Formula	Symmetry	Case	Method	Remark	Result
hydroxylated monoclinic ZrO$_{2}$(-111) (bridging OH density 4.5 nm⁻²)	-	band of the O-H stretch of OH bonded to Hf and Zr (one mode per cell) at the reacting site after the step O-HfCl3* + H2O → O-HfCl2(OH)* + HCl (earlier: HfCl4 binds at O-H and loses Cl as HCl), cell area 1.3 nm²	GGA-PBEsol	not checked against measurements; the product may have lower forms	IR intensity per cell with the field normal to the surface 1.7 km/mol
single absorbed water molecule (intact H₂O or 2 OH) in bulk amorphous Ga-Zn oxide, Ga:Zn = 1:2	-	at a site beside a void where it rests at charge 0 as two hydroxyls, with O bonded to Zn at 1.98 Å, Zn at 2.00 Å, Zn at 2.11 Å, and O bonded to Zn at 1.89 Å, Zn at 1.94 Å, Zn at 2.22 Å	HISS	a learned potential made the glass; not checked against measurements, and a related check on crystals missed; one site in one model	E$_{2OH}$ − E$_{molecule}$ -0.85 eV
non-crystalline InGaZnO$_{4}$ formed by cooling at 270 kelvin per picosecond	-	O atom (bonded to 2 In and 2 Zn; to 2 In and 1 Zn without the defect; 2.73 Å from the defect) at an O vacancy with one H 3.0 Å away (charge -1; as H on metal; the missing O was bonded to 1 In, 1 Ga and 1 Zn; the metals nearest to the vacant site are Zn at 1.6 Å, In at 2.0 Å, Ga at 2.5 Å, Zn at 3.1 Å and Zn at 3.5 Å)	r²SCAN	such values missed their lab check; a learned potential made the glass; it may ionize in a larger cell; metals trap two of the electrons, and in HSE06 such forms are almost never as stable as charge +1; includes a lasting rearrangement of the glass	oxygen-17 quadrupolar coupling C_Q 1.10 MHz; asymmetry η$_{Q}$ of the quadrupole coupling tensor 0.22
tetragonal strontium titanate	-	substitutional osmium on the titanium site, total spin moment of 3 μB in the +1 charge state and 2 μB in the 0 charge state	r²SCAN	depends on the cell's size; may include a distortion of the host itself; such energies were too low in their lab check	vertical photoionization energy for electron emission from charge state 0 1.04 eV; vertical emission energy for radiative capture of a hole by the defect in charge state 0 1.27 eV
α-cristobalite SiO$_{2}$(101) surface with 4.9 single silanol groups per nm²	-	band of the Hf-O stretch of OH bonded to Hf (mixed with the motion of the slab's own bonds; the higher in wavenumber of 2 such; one mode per cell) at the reacting site before the step O-Hf(C5H5)(OH)2* + H2O → O-Hf(OH)3* + CpH (earlier: HfCp(NMe2)3 binds at O-H and loses NMe2 as HNMe2, then H2O replaces the grafted group's NMe2 with OH, releasing HNMe2 (twice)), cell area 1.6 nm²	GGA-PBEsol	-	average bond length for the stretching mode 1.943 Å
a-In–Ga–Zn–O with cation ratio In:Ga:Zn = 1:4:1	-	Ga atom (bonded to 4 O; to 5 O without the defect; 2.73 Å from the defect) at interstitial H (charge +1; as a hydroxyl; nearest metals Ga at 2.3 Å, Zn at 2.4 Å, Zn at 2.4 Å, Ga at 2.7 Å and Ga at 3.0 Å)	LAK on r2SCAN geometries	such values missed their lab check; a learned potential made the glass	⁷¹Ga quadrupole coupling constant (C_Q) 26.9 MHz
unmodified rhodium (111)	-	ordered monolayer of the carboxylic acid C13H10O2 (R-COOH → RCOO* + ½ H2, R = biphenyl-4-yl), Γ = 3.22 molecules nm⁻², 1/cell	optB88-vdW on rev-vdW-DF2 geometries	this kind of calculation missed its lab check; such changes were mostly too negative; noisy by about 0.05 eV	change in work function after coating (Δφ) -1.38 eV
monoclinic HfO2	P21/c	Sc on Hf's site next to Zr on Hf's site, charge 0, spin 1/2, about C1 symmetry, nucleus: Sc with 7 O at 2.06 to 2.33 Å, part of the defect, 2.19 Å from the atom with the most spin	DD-PBE0 on HSE06 geometries	not checked against measurements	C$_{Q}$(⁴⁵Sc) -12.5 MHz
4H-SiC	P63mc	N on C's site next to interstitial N, on the quasi-cubic site of C, net spin 1 μB at charge +1 and 0 μB at charge 0, in a metastable form at charge 0	r²SCAN	it has rearranged away from the named sites	mass-weighted atomic displacement between the relaxed +1 and 0 charge states 2.48 amu^½ Å; maximum atomic displacement between charge states +1 and 0 0.35 Å
corundum (alumina)	-	substitutional molybdenum on the aluminum site, total spin moment of 2 μB in the +1 charge state and 3 μB in the 0 charge state	DD-r2SCAN	-	mass-weighted atomic displacement between the relaxed +1 and 0 charge states 0.92 amu^½ Å; maximum atomic displacement between charge states +1 and 0 0.08 Å
NiSi$_{2}$ (nickel disilicide)	No. 225	cobalt diffusion by exchange with a vacancy, substituting for Ni, as a complex with a vacant Ni site	RPBE on r2SCAN geometries	not checked against measurements	E$_{b}$(solute–vacancy), with E$_{b}$ > 0 for attraction 0.00 eV
SiMe3Cl adsorbed on β-Si3N4(0001) with 6.0 Cl and 6.0 NH per nm²	-	molecular adsorbate, areal density 0.67 nm⁻²	RPBE-D3//r2SCAN+rVV10	not checked against measurements	E$_{ads}$ (negative for stable adsorption) -0.32 eV
the gas-phase protolysis GeH2(OH)2 + H2O → GeH(OH)3 + H2	-	-	transition-state theory with Eckart tunneling on ωB97M-V//ωB97X-D3(BJ)	this method missed its lab check on rates	log₁₀ of the rate coefficient in cm³ molecule⁻¹ s⁻¹ at 100 °C in the high-pressure limit -34.2; log₁₀ of the rate coefficient in cm³ molecule⁻¹ s⁻¹ at 200 °C in the high-pressure limit -30.0; log₁₀ of the rate coefficient in cm³ molecule⁻¹ s⁻¹ at 300 °C in the high-pressure limit -27.2; log₁₀ of the rate coefficient in cm³ molecule⁻¹ s⁻¹ at 400 °C in the high-pressure limit -25.1
wurtzite AlN	P63mc	Ga on Al's site next to a vacancy of Al, net spin 2 μB at charge -1 and 1 μB at charge -2	r²SCAN	-	mass-weighted atomic displacement between the relaxed -1 and -2 charge states 1.04 amu^½ Å; maximum atomic displacement between charge states -1 and -2 0.10 Å
Mo (molybdenum)	No. 229	C-F pair (interstitial C and F off-centre on a vacant Mo site), supercell of 108 sites, d(C–F) = 3.02 Å, 2 host neighbors in common, CN(C–Mo) = 6, CN(F–Mo) = 5	r²SCAN	-	V$_{rel}$(pair) − ΣV_rel(isolated defects) 0.5 Å^3; maximum displacement d$_{max}$ of the host atoms 0.40 Å; QTAIM atomic charge q(C) -1.49 e; shortest C-Mo interatomic distance 1.94 Å; QTAIM atomic charge q(F) -0.80 e; shortest F-Mo interatomic distance 2.18 Å
vitreous Al$_{2}$SiO$_{5}$	-	reaction Al-O + H2 → Al-H + H-O of one molecule with one Al-O bond, single representative site, r(Al–O) = 1.87 Å, 5 O on the attacked Al, 4 Al on the leaving O, angles to the bond 84°/123°/138°	rev-vdW-DF2 on r2SCAN+rVV10 geometries	not checked against measurements; a learned potential made the glass; the search is unsure in glasses with a metal	relative energy ΔE of the reactant complex (free gas + empty glass = 0) 0.31 eV